{"formula": "intermetallic Sc5In2Al", "sg": "Fmmm", "xc": "HSE03", "average DOS within approximately ±0.4 eV of the Fermi level [states/eV per atom]": 0.864}
{"formula": "intermetallic Ca4Ag3PdZn2", "sg": "C2", "xc": "DFT-r2SCAN", "calculated band gap [eV]": 0.0}
{"formula": "Ti4N2AsSb", "sg": "P-6m2", "case": "Si_As defect, 1-in-4 replacement", "xc": "DFT (LDA)", "remark": "doubtful: it includes the strain energy of another functional's geometry", "substitution energy [eV]": 0.9}
{"formula": "intermetallic Mo2Pd3", "sg": "I4/mmm", "xc": "DFT-PBEsol", "elastic constant C33 [GPa]": 349.6, "elastic constant C44 [GPa]": 134.7, "polycrystalline Poisson's ratio ν (Hill average)": 0.308, "longitudinal sound velocity vl (polycrystalline) [km/s]": 5.753, "polycrystalline transverse sound velocity [km/s]": 3.030, "Debye temperature from elastic constants [K]": 412.1}
{"formula": "TaNb8", "sg": "I4/mmm", "xc": "SevenNet-l3i5 (machine-learned potential)", "formation enthalpy [eV atom⁻¹]": 0.0}
{"formula": "YIn5O9", "sg": "Cm", "xc": "DFT-PBEsol", "cell volume per atom [Å3/atom]": 13}
{"formula": "Fe2Co3Pd2", "sg": "C2/m", "xc": "PET-OMat-S (machine-learned potential)", "formation enthalpy [eV atom⁻¹]": 0.0}
{"formula": "NbCoSi (niobium cobalt silicide)", "sg": "R-3m", "xc": "TM", "remark": "doubtful: the gap is so narrow that the bands may be crossed or inverted", "calculated band gap [eV]": 0.1}
{"formula": "intermetallic Nb2Zn3Ga", "sg": "R-3m", "case": "Ga_Nb^{0} defect, 24-atom host supercell", "xc": "DFT-PBEsol", "average DOS within approximately ±0.4 eV of the Fermi level [states/eV per atom]": 0.473}
{"formula": "Mg2Zn3S3Te2(11-20) slab", "sg": "R3m", "case": "6.1 Å thick film", "xc": "DFT-PBEsol", "surface energy σ [J m-2]": 0.4}
{"formula": "intermetallic LaIn6(100) slab", "sg": "P4/nbm", "case": "9.8 Å thick film", "xc": "DFT-r2SCAN", "WF [eV]": 3.8}
{"formula": "GaAl2N3 (gallium aluminum nitride)", "sg": "P31m", "case": "V_Al^{0} defect (site 2 of 2), 36-atom host supercell", "xc": "PBEsol+SOC", "net spin magnetization integrated over the cell [Bohr magnetons]": 2.999, "largest single-site spin moment (m_max) [Bohr magnetons]": 0.438, "maximum absolute site-resolved orbital moment m_orb [Bohr magnetons]": 0.001}
{"formula": "Sr5Se4Te", "sg": "I4/m", "xc": "r²SCAN+D3(BJ)", "cell volume per atom [Å3/atom]": 32}
{"formula": "UBi2O6 (uranium bismuth oxide)", "sg": "P-3m1", "case": "(11-20) surface, 7.7 Å thick film", "xc": "DFT-r2SCAN", "electron affinity (EA) [eV]": 3.9}
{"formula": "Ca5Sn3H (calcium tin hydride)", "sg": "Fmmm", "xc": "r²SCAN+SOC", "average DOS within approximately ±0.4 eV of the Fermi level [states/eV per atom]": 0.443}
{"formula": "CdHgSe2 (cadmium mercury selenide)", "sg": "I-42d", "case": "As_Se defect, 1-in-16 replacement", "xc": "GAM", "substitution energy [eV]": 1.6}
{"formula": "SrAu2AgGe (strontium gold silver germanide)", "sg": "Imm2", "xc": "PET-OMAD-S (machine-learned potential)", "formation enthalpy [eV atom⁻¹]": -0.4}
{"formula": "Mg4Au2Zn", "sg": "R-3m", "case": "neutral Au vacancy, 28-atom cell, from the pure elements", "xc": "DFT-PBEsol", "defect formation enthalpy ΔHf [eV]": 2.0}
{"formula": "La6P5S(010) slab", "sg": "C2/m", "case": "6.3 Å thick film", "xc": "optB88-vdW", "average DOS within approximately ±0.2 eV of the Fermi level [states/eV per atom]": 0.547}
{"formula": "InBi (indium bismuthide)", "sg": "P4/nmm", "case": "Re_In defect, 1-in-16 replacement", "xc": "DFT-HSE06", "remark": "doubtful: it relaxed to a cell whose proportions differ from the given one's by over 8%", "average DOS within approximately ±0.4 eV of the Fermi level [states/eV per atom]": 0.314}
{"formula": "Rh3Pt7", "sg": "C2/m", "case": "(100) surface, 6.9 Å film", "xc": "DFT-r2SCAN", "remark": "doubtful", "average DOS within approximately ±0.2 eV of the Fermi level [states/eV per atom]": 1.625}
{"formula": "MgHgZnS3 (magnesium mercury zinc sulfide)", "sg": "Imm2", "case": "(010) surface, 4.0 Å thick film", "xc": "HSEsol", "calculated lowest direct band-gap energy E_dir [eV]": 2.950}
{"formula": "Cd4HgSSe4(100) slab", "sg": "Imm2", "case": "6.4 Å thick film", "xc": "HISS", "calculated lowest direct band-gap energy E_dir [eV]": 2.340}
{"formula": "WO3 (tungsten trioxide)", "sg": "P63/mcm", "case": "S_O defect (next to 1 W), 1-in-18 replacement", "xc": "r²SCAN+rVV10", "substitution energy [eV]": 3.2}
{"formula": "Mn3Co2Te6 (manganese cobalt telluride)", "sg": "R-3", "xc": "PET-OMat-S (machine-learned potential)", "G_VRH [GPa]": 28.94, "Young's modulus (Voigt–Reuss–Hill average) [GPa]": 70.13, "elastic constant C11 [GPa]": 76.46, "elastic constant C12 [GPa]": 15.15, "elastic constant C13 [GPa]": 27.93, "elastic constant C33 [GPa]": 69.93}
{"formula": "FeCr2S4", "sg": "C2/m", "case": "(001) surface, 10.2 Å film", "xc": "DFT-r2SCAN", "remark": "doubtful: the result may have an error that comes from the set-up or the analysis", "WF [eV]": 5.1}
{"formula": "Li2SiF6 (lithium hexafluorosilicate)", "sg": "P321", "xc": "optB88-vdW", "remark": "doubtful", "directionally averaged hole effective mass (harmonic mean) [mₑ]": 4.919}
{"formula": "NiSe2O5 (nickel diselenite)", "sg": "C2/c", "xc": "DFT (LDA)", "calculated energy separation between the highest filled and lowest empty states [eV]": 0.962}
{"formula": "rock-salt lead telluride", "case": "Gd_Pb defect, 1-in-16 replacement", "xc": "DFT-r2SCAN", "remark": "doubtful", "net spin magnetization integrated over the cell [Bohr magnetons]": 7, "largest single-site spin moment (m_max) [Bohr magnetons]": 6.757}
{"formula": "Sn3Ge5 (tin germanide)", "sg": "Pmm2", "case": "V_Sn^{0} defect (site 2 of 3), Sn-rich case, periodic cell with 32 atoms", "xc": "DFT-HSE06", "remark": "doubtful: it includes the strain energy of another functional's geometry", "defect formation enthalpy ΔHf [eV]": 1.9}
{"formula": "CoTeMoO6", "case": "V_O^{0} defect (1-fold site) in a sheet, 36-atom host supercell", "xc": "DFT-r2SCAN", "remark": "not the ground state; doubtful", "electron affinity (EA) [eV]": 4.5}
{"formula": "intermetallic CoNi2", "sg": "I41/amd", "xc": "DFT-r2SCAN", "average DOS within approximately ±0.4 eV of the Fermi level [states/eV per atom]": 0.960, "spin polarisation of the electronic states near the Fermi level [%]": -73.47, "largest single-site spin moment (m_max) [Bohr magnetons]": 2.017}